First-principles data

Calculations on Ti$_{6}$FeSb$_{2}$ (space group P-62m) with DFT-r2SCAN yield a mean Bader basin volume (Ti) of 12.7 Å³, a mean Bader basin volume (Fe) of 22.4 Å³ and a mean Bader basin volume (Sb) of 29.1 Å³. Calculations on Y4Ni2Zn5 (space group P2/m) with DFT-r2SCAN yield a mean Bader basin volume (Y) of 16.5 Å³, a mean Bader basin volume (Ni) of 19.3 Å³ and a mean Bader basin volume (Zn) of 23.0 Å³. With DFT-r2SCAN, we obtain for PdCu$_{5}$Si$_{2}$ (space group Immm) a mean Bader basin volume (Pd) of 15.9 Å³, a mean Bader basin volume (Cu) of 11.5 Å³ and a mean Bader basin volume (Si) of 12.4 Å³. Calculations on Gd$_{2}$Be$_{2}$GeSi (space group P-6m2) with DFT-r2SCAN yield a mean Bader basin volume (Gd) of 18.2 Å³, a mean Bader basin volume (Be) of 4.7 Å³, a mean Bader basin volume (Ge) of 31.8 Å³ and a mean Bader basin volume (Si) of 31.5 Å³. Calculations on LaIrGeO (space group P4/nmm) with DFT-r2SCAN yield a mean Bader basin volume (La) of 19.6 Å³, a mean Bader basin volume (Ir) of 21.6 Å³, a mean Bader basin volume (Ge) of 19.3 Å³ and a mean Bader basin volume (O) of 13.4 Å³. With r²SCAN+rVV10, we obtain for C$_{6}$H$_{6}$CuN$_{2}$O$_{4}$ (space group C2/c) a mean Bader basin volume (Cu) of 9.3 Å³, a mean Bader basin volume (C) of 8.9 Å³, a mean Bader basin volume (O) of 15.5 Å³, a mean Bader basin volume (N) of 13.5 Å³ and a mean Bader basin volume (H) of 5.1 Å³. With r²SCAN+rVV10, we obtain for PtP$_{2}$S$_{6}$ (space group R3) a mean Bader basin volume (Pt) of 16.2 Å³, a mean Bader basin volume (P) of 11.1 Å³ and a mean Bader basin volume (S) of 24.6 Å³. Calculations on LaYIrO$_{6}$ (space group P-31c) with DFT-r2SCAN yield a mean Bader basin volume (La) of 19.5 Å³, a mean Bader basin volume (Y) of 12.6 Å³, a mean Bader basin volume (Ir) of 10.6 Å³ and a mean Bader basin volume (O) of 15.0 Å³.